Calculated properties

SmMnGa [Pnma] | r²SCAN | volume: 21.3 Å³/atom
Zr2TiO3 [P-6] | r²SCAN | volume: 12.0 Å³/atom
MgGa2SnP4 [I-4] | r²SCAN | volume: 22.5 Å³/atom
Pb6TiO8 [P21/c] | r²SCAN | volume: 19.6 Å³/atom